First-principles data

Q: What does HSE06 hybrid DFT give for an Al interstitial defect (Alᵢ) in B-tantala (remark: a lower state may be missing; this method missed its lab check on levels)?
A: The emission width at 300 K (hole capture at charge +2) is 0.67 eV.

Task: estimate the HSE06 hybrid DFT result for a Na-on-In substitution (NaIn) in ordered In₀.₁₂₅Al₀.₈₇₅N (Cm) (chemically ordered alloy) (remark: a charge may not be stable).
Answer: emission width at 300 K (electron capture at charge -1) 0.60 eV